DFT results

r²SCAN+rVV10 predicts that SiP2 in Pbam has an energy of exfoliation of 18.5 meV/Å², a per-atom exfoliation energy of 53 meV per atom, an exfoliation energy from a more stable stacking of 19.4 meV/Å², an IE (monolayer) of 5.92 eV and an electron affinity EEA of the free-standing monolayer of 4.17 eV.
r²SCAN+rVV10 predicts that ZrSnSe4 in Cmc21 has an energy of exfoliation of 19.7 meV/Å², a per-atom exfoliation energy of 68 meV per atom and an IE (monolayer) of 5.24 eV.
r²SCAN+rVV10 predicts that As2Se2S in R3m has an energy of exfoliation of 20.9 meV/Å², a per-atom exfoliation energy of 50 meV per atom, a work function difference ΔΦ between the two faces of the monolayer of 0.51 eV and a monolayer thickness excluding van der Waals radii of 6.35 angstrom.
r²SCAN+rVV10 gives SrThBr6 in Pmma an energy of exfoliation of 14.3 meV/Å², a per-atom exfoliation energy of 36 meV per atom and an IE (monolayer) of 6.98 eV.
r²SCAN+rVV10 predicts that PbSnBrCl3 in Cmcm has an energy of exfoliation of 7.0 meV/Å², a per-atom exfoliation energy of 29 meV per atom and an IE (monolayer) of 6.73 eV.
r²SCAN+rVV10 predicts that Ta₂WSe₆ in C2/m has an energy of exfoliation of 23.0 meV/Å², a per-atom exfoliation energy of 78 meV per atom, an exfoliation energy from a more stable stacking of 24.0 meV/Å², a Φ_monolayer of 5.28 eV and a monolayer thickness excluding van der Waals radii of 3.58 angstrom.
r²SCAN+U+rVV10 gives CoTa₂F₁₂ in P1̄ an energy of exfoliation of 17.8 meV/Å², a per-atom exfoliation energy of 28 meV per atom and an IE (monolayer) of 8.56 eV.
r²SCAN+rVV10 gives YFe in R3̄m an energy of exfoliation of 82.8 meV/Å², a per-atom exfoliation energy of 287 meV per atom, a monolayer density of states at the Fermi level of 0.78 per eV per atom, a Φ_monolayer of 3.24 eV and a net magnetic moment of the monolayer of 1.84 μB per formula unit.
r²SCAN+rVV10 predicts that ordered W₀.₅Mo₀.₅Te₂ in Cm has an energy of exfoliation of 20.8 meV/Å², a per-atom exfoliation energy of 76 meV per atom, a monolayer density of states at the Fermi level of 0.14 per eV per atom, a single-layer band overlap of 0.07 eV and a work function difference ΔΦ between the two faces of the monolayer of 0.02 eV.
r²SCAN+rVV10 gives Ga2AlTe3 in C2/m an energy of exfoliation of 14.5 meV/Å², a per-atom exfoliation energy of 59 meV per atom, an IE (monolayer) of 5.16 eV and an electron affinity EEA of the free-standing monolayer of 3.47 eV.
r²SCAN+rVV10 gives SrGeF₄ in P4/nmm an energy of exfoliation of 19.1 meV/Å², a per-atom exfoliation energy of 27 meV per atom, an IE (monolayer) of 6.35 eV and an electron affinity EEA of the free-standing monolayer of 1.06 eV.
r²SCAN+rVV10 predicts that Y2GeCl2 in P-3m1 has an energy of exfoliation of 13.3 meV/Å², a per-atom exfoliation energy of 38 meV per atom, an IE (monolayer) of 4.42 eV and an electron affinity EEA of the free-standing monolayer of 4.08 eV.